DFT results

With ωB97M-V/SMD//B3LYP-D4, we obtain for SiGe etching by aqueous HF2⁻ plus NH4⁺ (cluster Ge(SiH3)(OH)2-SiH3, Ge-Si bond broken) (3 extra explicit H2O, [preassociated etchant] = 1 M, associative mechanism) (remark: this method missed its lab check; ωB97M-V's barriers for Ge and SiGe are far above those from measured etch rates) a gas-phase electronic part of the Gibbs energy barrier at 25 °C of 78.3 kJ/mol, a continuum solvation part of the Gibbs energy barrier at 25 °C of 1.3 kJ/mol, a zero-point part of the Gibbs energy barrier at 25 °C of 2.2 kJ/mol, a thermal enthalpy part of the Gibbs energy barrier at 25 °C of -1.9 kJ/mol and an entropic (-TΔS) part of the Gibbs energy barrier at 25 °C of 55.2 kJ/mol.
With rev-vdW-DF2, we obtain for surface-bound CH3C(CH)CH2 on silicon-terminated Mo3Si(110) a shortest bond from adsorbate C to surface Si of 1.88 Å, a shortest bond from adsorbate C to surface Mo of 2.35 Å, a shortest bond from adsorbate H to surface Mo of 2.07 Å, a longest C-C bond length within the adsorbate of 1.51 Å and a C-H bond length within the adsorbate of 1.15 Å.